Compound, Space group, System, Theory, Formation energy [eV per atom], experiment
potassium copper selenide KCuSe, "R3m, No. 160", -, r2SCAN, -0.7, -
hafnium iridium platinum silicide Hf₄IrPt₃Si₄, "Pm, No. 6", non-spin-polarized, r2SCAN, -1.2, -
Eu2NBr, P63/mmc, -, r2SCAN, -1.6, -
RbBBrF₃, "Pmn2₁, No. 31", -, r2SCAN+rVV10, -2.7, -
potassium sodium sulfide K₃NaS₂, "P4/nmm, No. 129", -, HSEsol, -1.1, -
GaPO4, I41/amd, -, PBE, -1.8, "GaPO4 (trigonal, P3121): formation enthalpy -1413 kJ/mol"
Mn₂AsF, "P-6m2, No. 187", -, r2SCAN, -0.9, -
intermetallic Cs₂MgPb₄, "Imm2, No. 44", -, PBE, -0.1, -
intermetallic ScIr₃, "P6₃/mmc, No. 194", -, PBE, -0.5, -
sodium tetraselenophosphate, "P-42₁c, No. 114", -, r2SCAN, -0.9, -
lithium orthothiostannate, "I4₁, No. 80", -, r2SCAN, -1.1, -
intermetallic Zr₂CrAg₃, "Cm, No. 8", -, PBE, 0.2, -